Computed values

r²SCAN+rVV10 gives a (-211)-oriented RbSbBrF3 surface (space group P-1, #2) a surface energy σ of 0.26 J/m2.
r2SCAN predicts that a (211)-oriented CaNaP surface (space group F-43m, #216) has a surface energy σ of 0.82 J/m2.